Computed values

an O vacancy with added N near the interface of amorphous SiO2 on amorphous InGaZnO4, 6.3 Å into the amorphous InGaZnO4 from interface 2
functional: r2SCAN
remark: one site in one model; the glass itself may hold the carrier; includes a wider rearrangement of the stack; an unsure charge correction; its depth differs with its charge; the same calculation in HSE06 missed its lab check
(+5/+4) charge transition level above the VBM of amorphous InGaZnO$_4$: 0.66 eV
(+4/+3) charge transition level above the VBM of amorphous InGaZnO$_4$: 0.81 eV

interstitial F atom in the vicinity of the a-Al$_2$O$_3$/a-InGaZnO$_4$ interface, 0.2 Å inside a-Al$_2$O$_3$ from interface 1, Al coordination number 2 (q = +1) and 3 (q = -1)
functional: HISS
remark: one site in one model; a metastable level in HSE06; includes a wider rearrangement of the stack; involves a charge at which the stack's own anions bond to each other; the defect moves or rebonds away from this site; the same calculation in HSE06 missed its lab check
(+1/0) charge transition level above the VBM of amorphous InGaZnO$_4$: 2.39 eV

interstitial O atom in the vicinity of the a-HfO$_2$/a-InGaZnO$_4$ interface, depth of 4.5 Å in amorphous InGaZnO$_4$ from interface 2, 2 O neighbor(s) in charge state +2, 1 In and 2 Zn neighbor(s) in charge state -2
functional: HSE06
remark: one site in one model; a metastable level; the glass itself may hold the carrier; the defect moves or rebonds away from this site; not converged with the cell's size; its depth differs with its charge; this method missed its lab check
(-1/-2) charge transition level above the VBM of amorphous InGaZnO$_4$: 1.71 eV
E$_C$ − E$_t$ (-1/-2, a-InGaZnO$_4$): 0.91 eV
(-1/-2) charge transition level above the VBM of amorphous HfO$_2$: 1.16 eV
E$_C$ − E$_t$ (-1/-2, a-HfO$_2$): 4.39 eV